Computed values

## an O vacancy with added H near the interface of amorphous SiO2 on amorphous InGaZnO4, 0.3 Å into the amorphous SiO2 from interface 1
HSE06 results
remark: one site in one model; a nearby site is lower; a lower state of another sort isn't counted; the passivant doesn't stay bonded at the defect; its depth differs with its charge; not checked against measurements
passivation reaction energy (negative if exothermic) exchanging atoms with H2 molecules (Fermi level at mid-gap of amorphous InGaZnO4): -1.48 eV

## amorphous In-Zn-O with In:Zn = 2:1, In atom (bonded to 6 O at 2.05 to 2.39 Å), defect-free, quenched sample 1
HSE06 on r2SCAN geometries results
remark: such values missed their lab check, which had only other elements; a learned potential made the glass
quadrupole coupling C_Q of ¹¹⁵In: -305 MHz